First-principles data

formula & symmetry & case & method & remark & maximum site-projected spin moment [μB] \\
\hline
wurtzite CdSe & P63mc & Si substituting for Se, 1 in 18 & r²SCAN & doubtful & 0.589 \\
rhombohedral Cr$_{2}$Sr$_{3}$O$_{8}$ & No. 166 & - & HSE & - & 1.051 \\